Computed values

BaAg10Ga2 [Fmmm] was studied in r²SCAN, where its Bader partial charge averaged over Ba sites equals 1.29 e, its Bader partial charge averaged over Ag sites equals -0.15 e and its Bader partial charge averaged over Ga sites equals 0.11 e.

Within r²SCAN, WErC$_2$ [Pnma] is found to have a Bader partial charge averaged over Er sites of 1.76 e, a Bader partial charge averaged over W sites of 1.61 e and a Bader partial charge averaged over C sites of -1.68 e.

Within r²SCAN, SnGa$_3$LaS$_7$ [P2$_1$/c] is found to have a Bader partial charge averaged over La sites of 2.02 e, a Bader partial charge averaged over Ga sites of 1.33 e, a Bader partial charge averaged over Sn sites of 1.13 e and a Bader partial charge averaged over S sites of -1.02 e.

C14H14B2CuN2O8S4 [P-1] was studied in r2SCAN+rVV10, where its Bader partial charge averaged over N sites equals -1.37 e, its Bader partial charge averaged over H sites equals 0.33 e, its Bader partial charge averaged over Cu sites equals 0.73 e, its Bader partial charge averaged over B sites equals 2.32 e, its Bader partial charge averaged over C sites equals 0.28 e and its Bader partial charge averaged over O sites equals -1.32 e.

Pt$_9$Mn$_2$Hf [P4/mmm] was studied in r²SCAN, where its Bader partial charge averaged over Hf sites equals 2.00 e, its Bader partial charge averaged over Mn sites equals 1.12 e and its Bader partial charge averaged over Pt sites equals -0.47 e.

Mn2GeO4 [Pnma] was studied in r2SCAN+U, where its Bader partial charge averaged over Mn sites equals 1.55 e, its Bader partial charge averaged over Ge sites equals 2.39 e and its Bader partial charge averaged over O sites equals -1.37 e.

Within r²SCAN, In$_4$Pd$_2$MgLa [Amm2] is found to have a Bader partial charge averaged over La sites of 1.42 e, a Bader partial charge averaged over Mg sites of 1.48 e, a Bader partial charge averaged over Pd sites of -1.25 e and a Bader partial charge averaged over In sites of -0.10 e.

Within r²SCAN, MnSrN$_3$ [Cmcm] is found to have a Bader partial charge averaged over Sr sites of 1.57 e, a Bader partial charge averaged over Mn sites of 1.34 e and a Bader partial charge averaged over N sites of -0.97 e.

Within r²SCAN, Ag$_5$LiF$_6$ [C2/m] is found to have a Bader partial charge averaged over Li sites of 0.92 e, a Bader partial charge averaged over Ag sites of 0.73 e and a Bader partial charge averaged over F sites of -0.76 e.

Within r2SCAN+U, VNbCa$_2$O$_6$ [P$\bar{1}$] is found to have a Bader partial charge averaged over Ca sites of 1.61 e, a Bader partial charge averaged over Nb sites of 2.82 e, a Bader partial charge averaged over V sites of 1.99 e and a Bader partial charge averaged over O sites of -1.34 e.

Within r²SCAN, PtPd$_3$B [Immm] is found to have a Bader partial charge averaged over Pd sites of -0.04 e, a Bader partial charge averaged over Pt sites of -0.35 e and a Bader partial charge averaged over B sites of 0.47 e.

Within r²SCAN, Y2Ir3Al9 [Cmcm] is found to have a Bader partial charge averaged over Y sites of 1.57 e, a Bader partial charge averaged over Ir sites of -5.13 e and a Bader partial charge averaged over Al sites of 1.36 e.

Within r²SCAN, Ga$_2$Cu$_2$Sr [I4/mmm] is found to have a Bader partial charge averaged over Sr sites of 1.37 e, a Bader partial charge averaged over Cu sites of -0.58 e and a Bader partial charge averaged over Ga sites of -0.10 e.

Sn$_2$Co$_2$La [C2/m] was studied in r²SCAN, where its Bader partial charge averaged over La sites equals 1.53 e, its Bader partial charge averaged over Co sites equals -0.37 e and its Bader partial charge averaged over Sn sites equals -0.39 e.

Within r²SCAN, Mn$_4$Ca$_3$Si$_4$ [I$\bar{4}$3m] is found to have a Bader partial charge averaged over Ca sites of 1.39 e, a Bader partial charge averaged over Mn sites of 0.26 e and a Bader partial charge averaged over Si sites of -1.30 e.

Within r2SCAN+rVV10, ZnBa [P6$_3$/mmc] is found to have a Bader partial charge averaged over Ba sites of 0.79 e and a Bader partial charge averaged over Zn sites of -0.79 e.

Ni$_9$Ge$_4$B$_2$ [I$\bar{4}$2m] was studied in r²SCAN, where its Bader partial charge averaged over Ni sites equals -0.01 e, its Bader partial charge averaged over Ge sites equals 0.13 e and its Bader partial charge averaged over B sites equals -0.20 e.

Within r2SCAN+rVV10, CsAg2SbSe4 [I222] is found to have a Bader partial charge averaged over Cs sites of 0.79 e, a Bader partial charge averaged over Ag sites of 0.29 e, a Bader partial charge averaged over Sb sites of 1.20 e and a Bader partial charge averaged over Se sites of -0.65 e.

IrFeCl$_6$ [P$\bar{3}$1c] was studied in r2SCAN+U+rVV10, where its Bader partial charge averaged over Fe sites equals 1.65 e, its Bader partial charge averaged over Ir sites equals 1.06 e and its Bader partial charge averaged over Cl sites equals -0.45 e.

AgPd$_4$Y$_5$ [P4/mmm] was studied in r²SCAN, where its Bader partial charge averaged over Y sites equals 1.64 e, its Bader partial charge averaged over Pd sites equals -1.69 e and its Bader partial charge averaged over Ag sites equals -1.44 e.

Ba2InGa3 [Fmmm] was studied in r²SCAN, where its Bader partial charge averaged over Ba sites equals 1.25 e, its Bader partial charge averaged over In sites equals -0.61 e and its Bader partial charge averaged over Ga sites equals -0.63 e.

Within r2SCAN+rVV10, MgGeS$_3$ [C2/m] is found to have a Bader partial charge averaged over Mg sites of 1.69 e, a Bader partial charge averaged over Ge sites of 1.42 e and a Bader partial charge averaged over S sites of -1.04 e.

Within r²SCAN, Mo$_3$Ta$_5$ [C2/m] is found to have a Bader partial charge averaged over Ta sites of 0.31 e and a Bader partial charge averaged over Mo sites of -0.52 e.

SnNi$_2$Sb [P$\bar{6}$m2] was studied in r²SCAN, where its Bader partial charge averaged over Ni sites equals -0.32 e, its Bader partial charge averaged over Sn sites equals 0.49 e and its Bader partial charge averaged over Sb sites equals 0.15 e.

MoCrCa$_2$O$_6$ [P2$_1$/c] was studied in r2SCAN+U, where its Bader partial charge averaged over Ca sites equals 1.60 e, its Bader partial charge averaged over Cr sites equals 1.90 e, its Bader partial charge averaged over Mo sites equals 2.62 e and its Bader partial charge averaged over O sites equals -1.29 e.

RbYSe$_2$O$_8$ [P$\bar{3}$] was studied in r²SCAN, where its Bader partial charge averaged over Rb sites equals 0.91 e, its Bader partial charge averaged over Y sites equals 2.37 e, its Bader partial charge averaged over Se sites equals 3.02 e and its Bader partial charge averaged over O sites equals -1.17 e.

Within r2SCAN+rVV10, Zn$_2$AuRhBa$_4$ [P$\bar{6}$m2] is found to have a Bader partial charge averaged over Ba sites of 0.81 e, a Bader partial charge averaged over Rh sites of -1.35 e, a Bader partial charge averaged over Au sites of -1.36 e and a Bader partial charge averaged over Zn sites of -0.27 e.

Within r²SCAN, AlNi$_9$Cr$_2$ [P4/mmm] is found to have a Bader partial charge averaged over Cr sites of 0.85 e, a Bader partial charge averaged over Ni sites of -0.42 e and a Bader partial charge averaged over Al sites of 2.04 e.

Within r²SCAN, Ga$_4$Zn$_3$IrSr$_2$ [P$\bar{4}$m2] is found to have a Bader partial charge averaged over Sr sites of 1.37 e, a Bader partial charge averaged over Ir sites of -1.24 e, a Bader partial charge averaged over Zn sites of -0.24 e and a Bader partial charge averaged over Ga sites of -0.20 e.

Ga$_2$Fe$_7$La$_3$ [R$\bar{3}$m] was studied in r²SCAN, where its Bader partial charge averaged over La sites equals 1.13 e, its Bader partial charge averaged over Fe sites equals -0.36 e and its Bader partial charge averaged over Ga sites equals -0.42 e.

Within r²SCAN, Cu$_4$LaCaSi$_2$ [P$\bar{6}$m2] is found to have a Bader partial charge averaged over Ca sites of 1.39 e, a Bader partial charge averaged over La sites of 1.44 e, a Bader partial charge averaged over Cu sites of -0.49 e and a Bader partial charge averaged over Si sites of -0.44 e.

Within r2SCAN+U+rVV10, Mn$_2$CuO$_6$ [P$\bar{3}$1m] is found to have a Bader partial charge averaged over Cu sites of 1.40 e, a Bader partial charge averaged over Mn sites of 2.00 e and a Bader partial charge averaged over O sites of -0.90 e.